Task: estimate the r2SCAN result for Sb diffusion by exchange with a vacancy in hexagonal Os [P6_3/mmc, No. 194] (Os-site substitutional–vacancy pair, vacancy also on the Os site) (remark: not checked against measurements).
Answer: migration energy in the (001) plane 3.51 eV, upper-bound activation energy for migration in three dimensions 3.66 eV, peak energy of the highest impurity–vacancy exchange step, measured from the most strongly bound impurity–vacancy pair 1.05 eV and solute–vacancy binding enthalpy at 0 K (positive when the pair is bound) 1.00 eV

Q: What does HISS give for an O vacancy with added H and F near the interface of amorphous SiO2 on amorphous InGaZnO4 (3.3 Å into the amorphous InGaZnO4 from interface 1) (remark: one site in one model; includes a wider rearrangement of the stack; a lower structure may be missing; not checked against measurements)?
A: The binding energy (positive if bound) relative to free H and F atoms, charge +2 before and after is 7.54 eV, the binding energy (positive if bound) relative to free H and F atoms, Fermi level at the VBM of amorphous InGaZnO4 is 7.54 eV and the H+F co-passivation binding energy relative to one free atom of each (positive if bound), Fermi level at the center of the amorphous InGaZnO4 bandgap is 7.54 eV.

Q: What does HSE06 give for Mo in an interstitial position in 4H-SiC (4H polytype, charge +3, spin 3/2, about C3v symmetry, nucleus: Si with 4 C at 1.87 to 1.88 Å, 3.97 Å from the atom with the most spin, mean of 3 alike) (remark: the ground state is unsure)?
A: The Voronoi spin population of the atom is 0.008 electrons, the N_s↑ − N_s↓ in the atom's PAW sphere is -0.002 electrons, the site-projected net spin of p character (PAW sphere) is -0.006 electrons and the integrated d spin density inside the atomic PAW sphere is 0.007 electrons.

Q: What does r2SCAN on HSE06 geometries give for a substitutional La impurity at the Al site complexed with a substitutional Y impurity at the Al site in corundum (Al2O3) (charge -1, spin 1/2, about C1 symmetry, nucleus: La with 9 O at 2.18 to 3.06 Å, part of the defect, 3.37 Å from the atom with the most spin)?
A: The Voronoi spin population of the atom is 0.244 electrons.